ZrNiSi in P4/nmm, (001) surface, 12.7 Å film / HSE06 hybrid DFT / work function Φ 3.07 eV
(101)-oriented Sc2Ge surface in P4/nmm, 10.6-Å-thick slab / HSE06 hybrid DFT / work function Φ 2.43 eV
MnNi5, thin film exposing the (10-10) face, ~7 Å thick ({11-20} of the parent hexagonal lattice), outermost Ni replaced by Co / HISS / work function Φ 4.35 eV
(110)-oriented Hf2NbGa surface in P4/mmm, 9.7-Å-thick slab / GGA-PBEsol / work function Φ 4.42 eV
(100)-oriented BaNiGe surface in Pnma, 8.8-Å-thick slab / GGA-PBEsol / work function Φ 2.93 eV
LaPdSb2 in P4/nmm, (100) surface, 8.9 Å film / HSE06 hybrid DFT / work function Φ 3.79 eV
(110)-oriented NbNiCuAl surface in F-43m, 10.6-Å-thick slab / r2SCAN+rVV10 / work function Φ 4.78 eV
(110)-oriented FeNi2 surface in I4/mmm, 8.7-Å-thick slab / WC / work function Φ 4.53 eV
(110)-oriented RuCuAl3 surface in I4mm, 4.4-Å-thick slab / GGA-PBEsol / work function Φ 4.63 eV
HfTi2C2N in I4mm, (110) surface, 8.8 Å film / optB88-vdW / work function Φ 3.97 eV
(11-20)-oriented vanadium digermanide surface in P6_222, 4.0-Å-thick slab / HSE06 hybrid DFT / work function Φ 4.51 eV
(110)-oriented AgIn5 surface in P4/mmm, 9.2-Å-thick slab / DFT-LDA / work function Φ 4.23 eV